At the r²SCAN+rVV10 level, MgSiO₂(TeO₃) in Pbcn, #60 shows a crystal density of 3.70 g cm⁻³, a formation energy ΔE_cp relative to the most competing phases of 64 meV per atom and an atomization energy per atom of 5.24 eV atom⁻¹.